Simulation summary

V_Si near the SiO2/Si0.75Ge0.25(001) interface (Si0.75Ge0.25 pseudomorphic to Si), 0.6 Å into the Si0.75Ge0.25 from interface 2, at a site bonded to 2 O + 2 Si; HISS (remark: one site in one model; shallow levels aren't counted; includes a wider rearrangement of the stack); thermodynamically stable charge state for EF at the Si0.75Ge0.25 valence band maximum: 1 e; equilibrium charge state with EF at the conduction band edge of Si0.75Ge0.25: 0.00 e
interstitial H near the interface of pseudomorphic Si0.75Ge0.25 on Si(001), 4.1 Å into the Si0.75Ge0.25 from interface 1, bonded to 1 Ge + 1 Si at charge +1, bonded to 1 Si at charge -1; HISS (remark: one site in one model; shallow levels aren't counted); thermodynamically stable charge state for EF at the Si0.75Ge0.25 valence band maximum: 1 e; equilibrium charge state with EF at the conduction band edge of Si0.75Ge0.25: -1 e
O vacancy with added F near the interface of HfO2/SiO2 on Si0.75Ge0.25(001) strained to Si, 0.1 Å into the amorphous SiO2 from interface 1, the upper (001) face of Si0.75Ge0.25 against SiO2; r²SCAN (remark: one site in one model; shallow levels aren't counted); thermodynamically stable charge state for EF at the Si0.75Ge0.25 valence band maximum: 1 e; equilibrium charge state with EF at the conduction band edge of Si0.75Ge0.25: -1 e